Task: estimate the PBEsol result for the yttrium scandium gallium nitride YSc5GaN7 (Cm, #8) (+2.4% biaxial strain in the (001) plane, other dimensions held) (remark: doubtful).
Answer: E(ε) − E(0) 18.62 meV per atom